First-principles data

1. La2Zn3GaGe4 (space group P-4m2, tetragonal), neutral antisite Zn on the La sublattice (Zn(La)), cell size N_atoms = 30: HSE03 average DOS within approximately ±0.4 eV of the Fermi level 0.247 states/eV per atom
2. rocksalt scandium monoselenide, Re at the Sc position (Re(Sc)), doped with 6.25% rhenium: DFT (LDA) average DOS within approximately ±0.4 eV of the Fermi level 0.594 states/eV per atom
3. LaYInGa (space group P4mm, tetragonal), neutral antisite In on the La sublattice (In(La)), cell size N_atoms = 32: r2SCAN+D3(BJ)-ATM+SOC average DOS within approximately ±0.4 eV of the Fermi level 0.570 states/eV per atom
4. CaGe2P2 (space group R-3m, rhombohedral), neutral Ar interstitial (Ar(i)), cell size N_atoms = 35: HISS average DOS within approximately ±0.4 eV of the Fermi level 0.074 states/eV per atom
5. RuPtAl4 (space group R-3m), neutral Ru-on-Al antisite (10-fold site), 24-atom cell: mBEEF average DOS within approximately ±0.4 eV of the Fermi level 0.542 states/eV per atom
6. epsilon-tungsten hemicarbide: r2SCAN+SOC average DOS within approximately ±0.4 eV of the Fermi level 0.523 states/eV per atom
7. Nb3Mo3PtAl (space group R3, rhombohedral), neutral antisite Mo on the Nb sublattice (Mo(Nb)), cell size N_atoms = 32: DFT-HSE06 average DOS within approximately ±0.4 eV of the Fermi level 0.839 states/eV per atom
8. YPt2B2C (space group I4/mmm): DFT-PBEsol average DOS within approximately ±0.4 eV of the Fermi level 0.313 states/eV per atom
9. zirconium monophosphide (space group R3m, rhombohedral), Sb at the P position (Sb(P)) (site 2 of 2), 1/14 substitution: DFT-HSE06 average DOS within approximately ±0.4 eV of the Fermi level 0.243 states/eV per atom
10. ScMoNi6 (space group Pmm2, orthorhombic): r2SCAN+rVV10 average DOS within approximately ±0.4 eV of the Fermi level 0.803 states/eV per atom
11. TiWMn4 (space group F-43m, cubic), neutral H interstitial (H(i)), cell size N_atoms = 24: DFT-r2SCAN average DOS within approximately ±0.4 eV of the Fermi level 1.254 states/eV per atom
12. ZrIrSb (space group P-42m, tetragonal): DFT (LDA) average DOS within approximately ±0.4 eV of the Fermi level 0.338 states/eV per atom